{"compound": "isolated Mn adatom at the B-type step (triangular microfacet) on Al(111)", "method": "r²SCAN+rVV10", "remark": "the adatom is metastable, as it's lower once it enters or rearranges the surface", "distance to the nearest Al atom (at the step's foot) [Å]": 2.56, "magnitude of its Hirshfeld spin moment (at the step's foot) [μB]": 4.08}